Calculated properties

According to HSE06 on r²SCAN geometries, an O atom (bonded to 3 In and 1 Ga; 2.96 Å from the defect) at an O vacancy (charge 0; the missing O was bonded to 3 In; nearest metals In at 1.8 Å, In at 1.9 Å, In at 2.3 Å, Ga at 3.2 Å and Zn at 3.6 Å) in low-density a-InGaZnO$_4$ model with ρ = 4.75 g·cm⁻³ (remark: such values missed their lab check; a learned potential made the glass) has a C_Q(¹⁷O) of 1.05 MHz.
According to PBEsol, H at the Ir/SiO$_2$ coincidence phase boundary, (111) plane of Ir against the O-terminated (0001) plane of α-quartz SiO$_2$ (one solute atom per 0.83 nm², matched at 13:4 surface cells, rotated by 13.9°, SiO2 strained by -0.4% and -0.4%) (remark: not checked against measurements; an idealized interface, with no sites tried inside the SiO2; the partner has distorted) has a segregation energy at the most stable site, relative to an interstitial site in bulk Ir (negative = favorable segregation) of -2.14 eV.
At the optB88-vdW//rev-vdW-DF2 level, the reaction cyclo[CH2CHCHCHCHCH]* → C6H6* + H* on Si-terminated C54-TiSi2(111) (remark: not checked against measurements) shows a ΔE$_{rxn}$ (species adsorbed separately) of -0.62 eV.
According to RPBE//r²SCAN+rVV10, an inhibitor layer of acetic acid (bound by AcOH → C2H3O2* + ½ H2) on clean Pt(111) (1.67 nm² cell) (remark: r2SCAN+rVV10 missed its lab check on layers' densities and losses) has a differential reaction energy per molecule between coverages of 0 and 0.6 nm⁻² of 0.53 eV, a differential reaction energy per molecule between coverages of 0.6 and 1.2 nm⁻² of 0.60 eV, a differential reaction energy per molecule between coverages of 1.2 and 2.4 nm⁻² of 0.68 eV, a differential reaction energy per molecule between coverages of 2.4 and 3 nm⁻² of 0.79 eV, a differential reaction energy per molecule between coverages of 3 and 4.2 nm⁻² of 0.79 eV and a differential reaction energy per molecule between coverages of 4.2 and 4.8 nm⁻² of 0.97 eV.